Within r²SCAN, cubic Zn7Rh [Fm-3m] is found to have a formation enthalpy of -0.18 eV per atom.
Within r2SCAN+rVV10 shifted to the HSE06 gap, monoclinic Hf2CsBr9 [P2/c] is found to have a n (E ∥ b, λ = 589 nm) of 2.02, a refractive index n at 42° from [100] (λ = 589 nm) of 2.02 and a refractive index at 589 nm at 19° to the c axis of 2.03.
orthorhombic PtCsO2 [Cmcm] was studied in HSE, where its computed electronic band gap equals 1.64 eV.
Y5CS5 [C2/m] was studied in r²SCAN (remark: metallic, and in good metals electrons carry most of the heat), where its ratio of bulk to shear moduli (K/G) equals 1.52, its longitudinal acoustic velocity equals 6.17 km/s, its sound velocity v_T (shear mode) equals 3.66 km/s, its average acoustic velocity equals 4.05 km/s, its Debye temperature T_D equals 429 K and its minimum phonon thermal conductivity equals 0.95 W/mK.
Within r²SCAN, C15 Pt2Ce is found to have a Ce 5d contribution to N(E_F) in states per eV per Ce atom of 0.30, a Ce 4f contribution to N(E_F) in states per eV per Ce atom of 0.59 and a Pt 5d contribution to N(E_F) in states per eV per Pt atom of 0.10.
rhombohedral Ce2SiCl2 [R-3m] was studied in HSE, where its computed minimum direct band gap equals 0.64 eV.
hexagonal Rh3LaGe2 [P6/mmm] was studied in r²SCAN, where its average interband ε₂ between 800 and 2500 nm equals 30.
Within r²SCAN, hexagonal Hf2ScB6 [P6/mmm] is found to have an average interband ε₂ between 800 and 2500 nm of 6.9.